ordered Hg0.25Cd0.75O (Pmn2_1, orthorhombic), calculated at 300 K by r²SCAN → wavenumber below which modes carry 50% of the heat in a polycrystal with 100 nm grains 70 cm⁻¹, wavenumber below which modes carry 90% of the heat in a polycrystal with 100 nm grains 152 cm⁻¹
Ag2Cu2O3 (I4_1/amd, tetragonal), calculated at 300 K by r²SCAN → wavenumber below which modes carry 50% of the heat in a polycrystal with 100 nm grains 107 cm⁻¹, wavenumber below which modes carry 90% of the heat in a polycrystal with 100 nm grains 278 cm⁻¹
NaScP2S6 (Fdd2, orthorhombic), calculated at 300 K by r²SCAN → wavenumber below which modes carry 50% of the heat in a polycrystal with 100 nm grains 41 cm⁻¹, wavenumber below which modes carry 90% of the heat in a polycrystal with 100 nm grains 107 cm⁻¹
Ni2PtS6 (C2/m, monoclinic), calculated at 300 K by r2SCAN+rVV10 → wavenumber below which modes carry 50% of the heat in a polycrystal with 100 nm grains 102 cm⁻¹, wavenumber below which modes carry 90% of the heat in a polycrystal with 100 nm grains 182 cm⁻¹
CuAl2Cr3S8 (R3m, rhombohedral), calculated at 300 K by r²SCAN → wavenumber below which modes carry 50% of the heat in a polycrystal with 100 nm grains 75 cm⁻¹, wavenumber below which modes carry 90% of the heat in a polycrystal with 100 nm grains 185 cm⁻¹
antifluorite Rb2S, calculated at 300 K by r2SCAN+rVV10 → wavenumber below which modes carry 50% of the heat in a polycrystal with 100 nm grains 47 cm⁻¹, wavenumber below which modes carry 90% of the heat in a polycrystal with 100 nm grains 78 cm⁻¹
Sm2O2Se (P-3m1), at 300 K by r²SCAN → wavenumber below which modes carry 50% of the heat in a polycrystal with 100 nm grains 90 cm⁻¹, wavenumber below which modes carry 90% of the heat in a polycrystal with 100 nm grains 145 cm⁻¹
CuSiAsS (R3m), at 300 K by r²SCAN → wavenumber below which modes carry 50% of the heat in a polycrystal with 100 nm grains 80 cm⁻¹, wavenumber below which modes carry 90% of the heat in a polycrystal with 100 nm grains 147 cm⁻¹
KPaAs2 (R-3m, rhombohedral), calculated at 300 K by r2SCAN+rVV10 → wavenumber below which modes carry 50% of the heat in a polycrystal with 100 nm grains 68 cm⁻¹, wavenumber below which modes carry 90% of the heat in a polycrystal with 100 nm grains 121 cm⁻¹
CuGaTeSe (I212121), at 600 K by r2SCAN+rVV10 → wavenumber below which modes carry 50% of the heat in a polycrystal with 100 nm grains 42 cm⁻¹, wavenumber below which modes carry 90% of the heat in a polycrystal with 100 nm grains 89 cm⁻¹
AgInSnSe4 (I-4, tetragonal), calculated at 600 K by r2SCAN+rVV10 → wavenumber below which modes carry 50% of the heat in a polycrystal with 100 nm grains 27 cm⁻¹, wavenumber below which modes carry 90% of the heat in a polycrystal with 100 nm grains 56 cm⁻¹
Cs3Al2F9 (P6_3/mmc, hexagonal), calculated at 300 K by r²SCAN → wavenumber below which modes carry 50% of the heat in a polycrystal with 100 nm grains 41 cm⁻¹, wavenumber below which modes carry 90% of the heat in a polycrystal with 100 nm grains 335 cm⁻¹
CsCd4As3 (P4/mmm, tetragonal), calculated at 300 K by r2SCAN+rVV10 → wavenumber below which modes carry 50% of the heat in a polycrystal with 100 nm grains 37 cm⁻¹, wavenumber below which modes carry 90% of the heat in a polycrystal with 100 nm grains 85 cm⁻¹
GeIrSe (P21), at 300 K by r²SCAN → wavenumber below which modes carry 50% of the heat in a polycrystal with 100 nm grains 83 cm⁻¹, wavenumber below which modes carry 90% of the heat in a polycrystal with 100 nm grains 141 cm⁻¹
Sr3Ga3Ge2SbO14 (P321, trigonal), calculated at 600 K by r²SCAN → wavenumber below which modes carry 50% of the heat in a polycrystal with 100 nm grains 67 cm⁻¹, wavenumber below which modes carry 90% of the heat in a polycrystal with 100 nm grains 328 cm⁻¹
CaPd(CO3)2 (R-3, rhombohedral), calculated at 300 K by r²SCAN → wavenumber below which modes carry 50% of the heat in a polycrystal with 100 nm grains 79 cm⁻¹, wavenumber below which modes carry 90% of the heat in a polycrystal with 100 nm grains 186 cm⁻¹